1. a-HfO2 with 6.7 F/nm², reaction Hf* + F* + H2(g) → HfH* + HF(g) at a top Hf atom (originally bonded to 5 F and 1 O), 1.19 nm² cell: HSE06-D3(BJ)//r2SCAN+rVV10 (remark: not checked against measurements; one patch of a glass that a learned potential made; the surface is metastable, as it has a lower form) reaction energy for uptake of the ligand 1.88 eV
2. metathesis reaction IrF6 + BH3 → IrHF5 + BH2F in the gas phase: PBE0-D3(BJ)//ωB97X-D3(BJ) (remark: not checked against measurements; strong spin-orbit coupling is left out) enthalpy of reaction at 298 K -160.8 kJ/mol
3. amorphous indium gallium zinc oxide with an atomic ratio of In:Ga:Zn = 4:2:3, Ga atom (bonded to 4 O; 2.31 Å from the defect) at interstitial H (charge -1; as a hydroxyl; nearest metals Ga at 2.3 Å, Zn at 2.5 Å, Zn at 2.5 Å, Zn at 2.5 Å and Ga at 2.6 Å): r²SCAN (remark: such values missed their lab check; a learned potential made the glass; it may ionize in a larger cell; metals trap two of the electrons, and in HSE06 such forms are almost never as stable as charge +1) quadrupole interaction constant C_Q of the ⁷¹Ga nucleus 21.8 MHz, EFG tensor asymmetry 0.16
4. the reaction HCN* → CN* + H* on Co/Si-terminated CoSi2(110): optB88-vdW//rev-vdW-DF2 (remark: the same calculation in rev-vdW-DF2 missed its lab check) forward activation barrier from the adsorbed reactant 0.90 eV, ETS − E(gas-phase reactant) -0.48 eV
5. free-standing ZrO2 slab (parent phase: polar orthorhombic Pca21, orientation: (001), cation layers: 6), polar axis c, 1×2 cell, with 1 × (F⁻ added on the positive face and O replaced by F on the negative face) per 53 Å² cell: r2SCAN on r2SCAN+rVV10 geometries (remark: not checked against measurements; includes the effect of the field from its faces' net charge) excess energy normalised to surface area, averaged over both sides, taking the crystal and free HF and H2O at 0 K as zero 1.331 J/m^2, total energy referenced to the monoclinic (P21/c) bulk crystal and isolated HF and H2O at T = 0 K 419.6 meV per cation
6. conversion of the ring species cyclo[CH(O)CH2CH2CHCHCH]* to cyclo[CH(O)CH2CHCHCHCH]* with release of H* onto Rh(111): optB88-vdW//rev-vdW-DF2 (remark: the same calculation in rev-vdW-DF2 missed its lab check) forward activation barrier from the adsorbed reactant 0.60 eV
7. Si, magnesium on a lattice site, charge +1, spin 3/2, about Td symmetry, nucleus: Si with 4 Si at 2.33 to 2.36 Å, 3.9 Å from the atom with the most spin, mean of 12 alike: r2SCAN on HSE06 geometries (remark: a mean over unlike nuclei or directions) N↑ − N↓ in the atom's Voronoi cell 0.029 electrons
8. the reaction Ru(acac)(CO)2* → Ru(acac)(CO)* + CO* on Ru(10-15), acac: acetylacetonate: rev-vdW-DF2 (remark: this method puts whole depositions too far uphill) energy of reaction with all species adsorbed separately -0.59 eV
9. Ru(EtCp)2 adsorbed on bare Ni(111), coverage 1.20 per nm², intact: r2SCAN+rVV10 (remark: partly dissociated, with a bond stretched by over 18%) deformation energy of the substrate 0.20 eV, adsorbate deformation energy 5.85 eV, adsorbate-surface interaction energy relative to the deformed fragments -7.35 eV, dispersion component of the adsorption energy from the nonlocal correlation functional -1.43 eV
10. InGaZnO4 (amorphous), Zn atom (bonded to 4 O; 3.93 Å from the defect) at an O vacancy holding one H (charge -1; as H on metal; the missing O was bonded to 3 In and 1 Ga; nearest metals In at 2.1 Å, In at 2.3 Å, Ga at 2.4 Å, In at 2.6 Å and Ga at 3.7 Å): LAK on r2SCAN geometries (remark: such values missed their lab check; a learned potential made the glass; metals trap two of the electrons, and in HSE06 such forms are almost never as stable as charge +1) ⁶⁷Zn NQCC (C_Q) -18.1 MHz
11. As in place of one Si atom 0.6 Å below the Si-terminated hexagonal MoSi2(10-11) surface: rev-vdW-DF2 height of As relative to the top atomic plane of the clean surface -0.34 Å, Δr(As) relative to the lattice site 0.24 Å, d_min(As–Mo) 2.63 Å, d_min(As–Si) 2.64 Å, atoms-in-molecules (AIM) charge of arsenic -0.35 e, maximum host-atom displacement 0.04 Å
12. single Cu atom on suspended 1H-MoS2 monolayer with a nearest opposite-face pair of S vacancies at 6% biaxial tension, at the transition state for passing through: r2SCAN+rVV10 perpendicular distance from the mid-plane of the sheet 0.49 Å, electrons lost by Cu according to Bader charge analysis -0.40 e, Hirshfeld-partitioned spin magnetization on Cu 0.04 Bohr magnetons, total magnetic moment 1 Bohr magnetons, minimum Cu–Mo distance 2.37 Å, deformation energy, E_def, of the 2D sheet 0.51 eV
13. β-Si3N4 [P63/m], O on N's site next to interstitial O, charge 0, spin 1/2, on the N site with 3 Si at a mean 1.73 Å, about Cs symmetry, nucleus: Si with 1 O at 1.64 Å and 3 N at 1.71 to 1.73 Å, part of the defect, 1.64 Å from the atom with the most spin: PBEsol on HSE06 geometries (remark: the isotropic part lacks core polarization) isotropic part of the ²⁹Si hyperfine tensor 15.1 MHz, ²⁹Si anisotropic hyperfine parameter b (with A∥ = a + 2b) -0.57 MHz
14. Ru(0001)/RuAl(110) junction between hcp Ru and CsCl-type RuAl, listed from the bottom up, matched at 15:8 surface cells, strained by up to 2%, close-packed rows parallel: LAK + Landauer transport (remark: the same calculation in r2SCAN missed its lab check on sharp joins of pure metals; an idealized interface) specific resistance (resistance × area) 1.21 fΩ m², mean electron reflectance for upward incidence from the lower Ru 68.2 %, average reflection probability of electrons arriving from the overlying RuAl 60.3 %, G/A (Landauer) 0.5323 ×10¹⁵ S/m²
15. gas-phase dissociative electron attachment e⁻ + pyridine → C5H4N (SMILES [c]1ccncc1) + H⁻: CCSD(T)//ωB97X-D3(BJ) (remark: not checked against measurements) thermodynamic threshold energy at 0 K 4.05 eV
16. gaseous [CuF]2, name: copper monofluoride dimer: binary-encounter-Bethe (BEB) theory on Hartree-Fock orbitals with an ωB97M-V threshold (remark: not checked against measurements; its ionization threshold is unsure; Hartree-Fock's electronic state may differ from DFT's) maximum total ionisation cross section by electron impact 8.21 Å², electron energy at the ionization cross section maximum 140 eV